Simulation summary

Calculations on the reactant complex of the gas-phase ligand exchange Ti(N(CH3)2)2Cl2 + Al(CH3)3 → Ti(N(CH3)2)(CH3)Cl2 + Al(N(CH3)2)(CH3)2 (singlet) with ωB97X-D3(BJ) yield a Al-N distance (bond that the reaction forms) of 1.95 Å and a Al-N Mayer bond order (bond that the reaction forms) of 0.52.
With B3LYP-D4/C-PCM, we obtain for the third transition state in the aqueous cleavage of the Al-N bond of AlCl2(H2O)-NH2 (a cluster model of AlN) by H3PO4 (3 further explicit waters, etchant at 1 mol/L, a path on which the metal first binds the new group; at this point: Al-N breaks and H transfer) a Al-N distance (bond to the leaving group) of 2.855 Å and a magnitude of the imaginary frequency of 186 cm-1.